When Ba₆VMo₅O₂₄ (P1̄) (spin-unpolarized) is calculated with r2SCAN+U, the theoretical density is 4.81 g/cm^3.
When the (100) surface of W5Ge3 (I4/mcm) is calculated with r2SCAN, the WF is 4.2 eV.
When MgHg₂CdGe₂Si₂P₈ (P4̄) is calculated with DD-RSH-CAM with spin-orbit coupling, the theoretical band-gap energy is 2.0 eV.
We ran r2SCAN on Sm2ZnNiO6 (P21/c) (remark: 4f moments left out) and found that its net spin moment is 0.0 μB per atom.
When Cd₁₆Zn₁₆OTe₃₁ (Cmm2) is calculated with HSEsol, the enthalpy of formation is -0.6 eV atom⁻¹.
We ran r2SCAN on the (101) surface of Sc2Si3 (Cmcm) and found that its surface energy is 0.9 J/m^2.
When VIr4Be3 (Pmmn) is calculated with r2SCAN, the mean atomic volume is 12 A^3/atom.
We ran r2SCAN+rVV10 on the (201) surface of Ba2BeIn2Se6 (Cc) (remark: perhaps lowered by a distortion) and found that its surface energy is 0.5 J/m^2.